Calculated properties

With r²SCAN, we obtain for tetragonal SrMgPd6 in P4/mmm, tetragonal a volume of 16.9 Å³ per atom.